Calculated properties

We ran optB88-vdW//rev-vdW-DF2 on the reaction Ru(EtCp)* → Ru* + (EtCp)* on Ru(10-15) (remark: the same calculation in rev-vdW-DF2 missed its lab check) and found that its reaction barrier measured from the adsorbed reactant is 1.05 eV. When the reaction AlCpCl2* → AlCpCl* + Cl* on Al-terminated Al3Ti(110) is calculated with RPBE//rev-vdW-DF2, the reaction barrier measured from the adsorbed reactant is 0.13 eV and the transition-state level on the energy profile, with the gas-phase reactant as zero is -0.77 eV. We ran RPBE//rev-vdW-DF2 on the reaction W(C2H4)F5* → WF5* + C2H4* on W(110) (remark: a bond is so stretched that an adsorbate may be little more than its pieces; the saddle is mainly another motion than the bond's breaking) and found that its reaction barrier measured from the adsorbed reactant is 0.10 eV. We ran r2SCAN+rVV10//rev-vdW-DF2 on the reaction HCOOH* → COOH* + H* on Mo(110) precovered with 1.7 PhEt per nm² (1.75 nm² cell, PhEt: ethylbenzene) (remark: the same calculation in rev-vdW-DF2 missed its lab check on clean surfaces' barriers; the barrier may be too high, as the path starts above the reactants' lowest state; the search may have missed a lower arrangement of the layer) and found that its reaction barrier measured from the adsorbed reactant is 0.42 eV and its reverse reaction barrier with respect to separately adsorbed products is 1.01 eV. We ran rev-vdW-DF2 on PH$_{3}$(a) → PH$_{2}$(a) + H(a) on NiSi(111)-Ni/Si (remark: this method missed its lab check) and found that its reaction barrier measured from the adsorbed reactant is 0.34 eV and its transition-state level on the energy profile, with the gas-phase reactant as zero is -0.48 eV. We ran RPBE//rev-vdW-DF2 on SiICH$_{3}$* → CH$_{3}$* + SiI* over the Si-terminated (011) facet of PtSi (b < a < c) and found that its reaction barrier measured from the adsorbed reactant is 1.12 eV. When N$_{2}$H$_{4}$* → NH$_{2}$NH* + H* on acac-precovered Rh(111) (1.9 acac/nm²) (1.57 nm² cell, acac: acetylacetonate) is calculated with rev-vdW-DF2 (remark: this method missed its lab check on clean surfaces' barriers; the barrier may be too high, as the path starts above the reactants' lowest state), the reaction barrier measured from the adsorbed reactant is 1.31 eV and the reverse reaction barrier with respect to separately adsorbed products is 1.16 eV. We ran rev-vdW-DF2 on the elementary step Ta(CH$_{3}$)$_{3}$Cl$_{2}$* + * → Ta(CH$_{2}$)(CH$_{3}$)$_{2}$Cl$_{2}$* + H* on TaSi$_{2}$(10$\bar{1}$2) with Si termination (remark: this method missed its lab check; the barrier may be too low, as DFT didn't follow the whole path) and found that its reaction barrier measured from the adsorbed reactant is 0.52 eV and its transition-state level on the energy profile, with the gas-phase reactant as zero is -0.72 eV. When breakdown of SiH(CH$_{3}$)$_{3}$ already adsorbed on iridium (111) into SiH(CH$_{3}$)$_{2}$* and CH$_{3}$* is calculated with RPBE//rev-vdW-DF2 (remark: it probably has a faster way to split; the reactant is unbound in this method, so this means little), the reaction barrier measured from the adsorbed reactant is 1.37 eV. When CCN(ads) → CN(ads) + C(ads) on Si-terminated Mo$_{3}$Si(110) is calculated with optB88-vdW//rev-vdW-DF2 (remark: the same calculation in rev-vdW-DF2 missed its lab check), the reaction barrier measured from the adsorbed reactant is 1.63 eV. When the transformation of the adsorbed CCHCHCHCH ring into CHCHCHCCH* at the Si-terminated IrSi(011) surface (axes chosen so that b < a < c) is calculated with optB88-vdW//rev-vdW-DF2 (remark: the same calculation in rev-vdW-DF2 missed its lab check; the barrier may be too low, as DFT didn't follow the whole path), the reaction barrier measured from the adsorbed reactant is 1.03 eV. We ran r2SCAN+rVV10//rev-vdW-DF2 on AlBr$_{2}$Cl(a) → AlBrCl(a) + Br(a) on Al$_{3}$Sc(111)-Al/Sc (remark: the same calculation in rev-vdW-DF2 missed its lab check) and found that its reaction barrier measured from the adsorbed reactant is 0.14 eV and its transition-state level on the energy profile, with the gas-phase reactant as zero is -1.90 eV. When the elementary step CH$_{2}$C* + * → CHC* + H* on tetragonal MoSi$_{2}$(112) with Si termination is calculated with r2SCAN+rVV10//rev-vdW-DF2 (remark: the same calculation in rev-vdW-DF2 missed its lab check; the surface itself rearranges), the reaction barrier measured from the adsorbed reactant is 1.57 eV. We ran optB88-vdW//rev-vdW-DF2 on the reaction SiI3OC(CH3)(CHC(CH3)(O))* → acac* + SiI3* on Si-terminated MnP-type RhSi(011) (axes b < a < c) (acac: acetylacetonate) (remark: the same calculation in rev-vdW-DF2 missed its lab check; a lower, chelated state may have been missed; only an estimate, as no saddle converged; a reactant or product has no intact minimum; further bonds break past the saddle) and found that its reaction barrier measured from the adsorbed reactant is 0.55 eV. When the cleavage of surface-bound AlO into adsorbed Al and O atoms on the Al-terminated (100) facet of RuAl is calculated with RPBE//rev-vdW-DF2, the reaction barrier measured from the adsorbed reactant is 1.16 eV. We ran RPBE//rev-vdW-DF2 on the reaction cyclo[C(CCH3)CHCHCHCH]* → cyclo[C(CCH3)CCHCHCH]* + H* on Al/Ni-terminated NiAl(110) and found that its reaction barrier measured from the adsorbed reactant is 0.57 eV.